According to PET-MAD-S 1.6 (machine-learned potential), the (11-20) surface of TiW2CN2 (P-6m2) (7.2 Å film) has an E_surf of 3.4 J m⁻².
According to PBE+D3(BJ), P substituting for S in WS2 (P63/mmc) (1 in 16) has a calculated largest energy gap near the Fermi level of 0.614 eV and a calculated HOMO-LUMO energy gap ΔEHL of 0.000 eV. In experiments on undoped WS2 (P63/mmc), the band gap is 1.4 eV (indirect, bulk).
According to GGA-PBE, Co3NiO6 (R3) has a density of 6.246 g/cm³, an avg. NN distance rNN of 1.900 Å, an a-axis lattice constant of 4.829 Å, a lattice parameter c of 13.09 Å, an average distance d_avg from Ni to the 6 nearest atoms of 1.967 Å and an average distance d_avg from Co to the 6 nearest atoms of 1.918 Å.
At the r²SCAN level, a (110)-oriented surface of antifluorite rubidium selenide (d_slab = 17.2 Å) shows an avg. NN distance rNN of 3.428 Å, a z_max − z_min of the slab's atomic positions of 14.21 Å and a shortest interatomic distance d_min of 3.386 Å.
At the GGA-PBEsol level, a (110)-oriented surface of ordered Hf0.5Zr0.5O2 (I41/a) (d_slab = 7.1 Å) shows an electron affinity (EA) of 2.3 eV.
At the GGA-PBE level, Rb substituting for K (14-fold site) in K2H4PN (Pm) (1 in every 8 substituted) shows a ΔE_sub of 0.0 eV.
According to r²SCAN, W substituting for Zr in HfZrTi2N4 (Pmmm) (1 in 4) has a density of states N(E) averaged over approximately EF ± 0.4 eV of 0.380 states/eV per atom.
At the GGA-PBEsol level, a (100)-oriented surface of VTaO4 (Cmmm) (d_slab = 9.8 Å) shows a density of states N(E) averaged over approximately EF ± 0.2 eV of 0.409 states/eV per atom and a spin polarisation in the vicinity of the Fermi level of 54.51 %.
At the GGA-PBE level, a neutral Ti-on-Ba antisite in tetragonal BaTiO3 (P4mm) (40-atom cell) (remark: doubtful: the moment doesn't fit the electron count, so bands are partly filled on this k-mesh) shows a calculated largest energy gap near the Fermi level of 2.319 eV and a calculated HOMO-LUMO energy gap ΔEHL of 0.000 eV. Experiment gives undoped BaTiO3 (tetragonal, P4mm) a band gap of 3.2 eV (approximate).
At the SevenNet-0 (machine-learned potential) level, the (110) surface of Ta2O5 (Cmmm) (11.1 Å film) shows an E_surf of 0.6 J m⁻².
According to r²SCAN, a (100)-oriented surface of ordered CdS0.5Se0.5 (P4/nmm) (d_slab = 4.0 Å) has an electron affinity (EA) of 4.2 eV.
At the HSEsol level, a (11-20)-oriented surface of magnesium phosphide (P-3m1) (d_slab = 10.3 Å) shows a calculated energy gap of 1.5 eV. When bulk Mg3P2 (Ia-3) is measured, the band gap is 1.6 eV (approximate value).
At the MACE-MPA-0 (machine-learned potential) level, vanadium substituting for Ta in TaNb3C3 (R3m) (1 in every 4 substituted) shows a ΔE_sub of 0.2 eV.
According to GGA-PBE, a (11-20)-oriented surface of AgScS2 (R3m) (d_slab = 3.8 Å) has an ionization potential of 5.9 eV.
According to GGA-PBEsol, F substituting for O (site 3 of 4) in ordered Cd2Ge0.5Si0.5O4 (P3m1) (F doping level: 12.5%) has a calculated largest energy gap near the Fermi level of 0.629 eV and a calculated HOMO-LUMO energy gap ΔEHL of 0.000 eV.
According to GGA-PBE, a (111)-oriented surface of silver (d_slab = 7.2 Å) has a density of states N(E) averaged over approximately EF ± 0.2 eV of 0.304 states/eV per atom.